First-principles data

Crystal & Space group & Case & Functional & Remark & Result \\
\hline
KLiCdTe2 & I-4m2, no. 119 & constrained to the KLiMgTe2 lattice & DFT-PBEsol & - & calculated energy gap 1.30 eV \\
pyrochlore lutetium dititanate & - & biaxially strained by +0.5% in the (001) plane & OFR2 & - & calculated minimum direct band gap 2.735 eV \\
AgCdVSO3 & P1, no. 1 & - & DFT (r2SCAN) & - & cell volume per atom 18.0 Å^3/atom \\
Ru2AlSi & Fm-3m, no. 225 & +1% uniaxial strain parallel to [110] & DFT-PBEsol & without LO-TO splitting & highest phonon wavenumber at q = 0 (without LO–TO splitting) 359 cm^-1 \\